Calculated properties

melt-quenched amorphous Al0.57Y0.33Hf0.1O0.76N0.53
functional: r2SCAN+rVV10
remark: a learned potential made the glass
mass per unit volume: 4.710 g cm⁻³
elastic modulus (E): 145 GPa
average cation coordination: 4.95
average nearest-neighbor bond length: 2.077 Å
formation energy: -2.64 eV/atom